{"compound": "K2NaNbO4", "space_group": "I-4", "system": "(100) surface, 11.4 Å film", "method": "r2SCAN", "remark": "doubtful: it includes the strain energy of another functional's geometry", "γ_surf [J/m²]": 0.41}
{"compound": "RhPt", "space_group": "I41/amd", "system": "(110) surface, 9.5 Å film", "method": "r2SCAN", "γ_surf [J/m²]": 2.35}
{"compound": "RuNb4", "space_group": "C2/m", "system": "(100) surface plane, 12.9 Å thick layer", "method": "r2SCAN+SOC", "remark": "doubtful: it includes the strain energy of another functional's geometry", "γ_surf [J/m²]": 2.97}
{"compound": "Cs2UI6", "space_group": "P-3m1", "system": "(10-10) surface, 7.1 Å film", "method": "PET-OMat-S (machine-learned potential)", "γ_surf [J/m²]": 0.04}
{"compound": "Pd2BaGeAs", "space_group": "I4/mmm", "system": "(100) surface plane, 4.4 Å thick layer", "method": "HSE06", "remark": "doubtful: it includes the strain energy of another functional's geometry", "γ_surf [J/m²]": 0.99}
{"compound": "HfY5N6", "space_group": "C2/m", "system": "(010) surface plane, 5.1 Å thick layer", "method": "r2SCAN", "γ_surf [J/m²]": 2.48}
{"compound": "AlCuF6", "space_group": "R-3", "system": "(11-20) surface plane, 4.8 Å thick layer", "method": "SOGGA", "remark": "doubtful: it includes the strain energy of another functional's geometry", "γ_surf [J/m²]": 0.58}
{"compound": "SrLi4As2", "space_group": "R-3m", "system": "(11-20) surface plane, 6.6 Å thick layer", "method": "HSE06", "γ_surf [J/m²]": 0.86}
{"compound": "Sr2GeNAs", "space_group": "P21/m", "system": "(010) surface, 3.9 Å film", "method": "LDA", "remark": "doubtful: it includes the strain energy of another functional's geometry", "γ_surf [J/m²]": 0.67}
{"compound": "Pd3AuZn", "space_group": "C2/c", "system": "(001) surface, 9.0 Å film", "method": "SevenNet-0 (machine-learned potential)", "γ_surf [J/m²]": 1.12}
{"compound": "AgPt2Mg6", "space_group": "P-3m1", "system": "(10-11) surface plane, 14.4 Å thick layer", "method": "optPBE-vdW", "remark": "doubtful: it includes the strain energy of another functional's geometry", "γ_surf [J/m²]": 0.83}
{"compound": "BiAu2BaSb", "space_group": "P4/nmm", "system": "(100) surface plane, 4.9 Å thick layer", "method": "HSE06", "remark": "doubtful: it includes the strain energy of another functional's geometry", "γ_surf [J/m²]": 0.47}